Simulation summary

r2SCAN+SOC predicts that Hf2As (I4/mmm) has a density of states N(E) averaged over approximately E_F ± 0.2 eV of 0.616 states/eV per atom and a mean carrier speed at the Fermi energy of 3.661 10⁵ m/s.
HSE gives Fe2YSi2 (I4/mmm) a density of states N(E) averaged over approximately E_F ± 0.2 eV of 0.433 states/eV per atom.
mBEEF predicts that MoHfC2 (R3m) has a density of states N(E) averaged over approximately E_F ± 0.2 eV of 0.053 states/eV per atom.
mBEEF gives HfTi3CN3 (P4/mmm) a density of states N(E) averaged over approximately E_F ± 0.2 eV of 0.373 states/eV per atom.
GGA-PBEsol predicts that CuAu (I4_1/amd) has a density of states N(E) averaged over approximately E_F ± 0.2 eV of 0.299 states/eV per atom and a mean carrier speed at the Fermi energy of 10.26 10⁵ m/s.
AM05 predicts that SnNb4Ge5 (R3m) has a density of states N(E) averaged over approximately E_F ± 0.2 eV of 0.838 states/eV per atom.
HSE gives Au3Pd2In (P-6m2) (on the lattice of Au3Ag2In) a density of states N(E) averaged over approximately E_F ± 0.2 eV of 0.281 states/eV per atom.
AM05 predicts that InAl3N2P2 (P3m1) has a density of states N(E) averaged over approximately E_F ± 0.2 eV of 0.097 states/eV per atom.
GGA-PBEsol gives Al6PdCa (P4/mmm) a density of states N(E) averaged over approximately E_F ± 0.2 eV of 0.297 states/eV per atom.
GGA-PBEsol predicts that TiB3N4 (Pm) has a density of states N(E) averaged over approximately E_F ± 0.2 eV of 0.205 states/eV per atom.
vdW-DF-cx gives W5Sc (Cmmm) a density of states N(E) averaged over approximately E_F ± 0.2 eV of 0.634 states/eV per atom.
HSEsol predicts that AlGd3C (Pm-3m) (-3.6% (001) biaxial strain, out-of-plane dimension fixed) has a density of states N(E) averaged over approximately E_F ± 0.2 eV of 0.307 states/eV per atom, a spin polarization ratio near the Fermi energy of -9.29 %, a largest local magnetic moment (spin contribution) of 7.025 μB, an E_strain of 42.50 meV/atom and a direction-averaged in-plane stress σ_ip (positive for tension) of -8.588 GPa.